tetragonal TiMo2SiN2 (P4mm)
functional: LDA
calculated band gap: 0.0 eV

trigonal BaMn2F6 (P-31m), magnetic ordering: UUD
functional: B3PW91
calculated band gap: 5.0 eV

orthorhombic HNiSe2 (Pmn21), keeping the HNiS2 lattice
functional: HSE06
calculated band gap: 0.0 eV

cubic Co2Sn3Pb (Pn-3m)
functional: r²SCAN
calculated band gap: 0.0 eV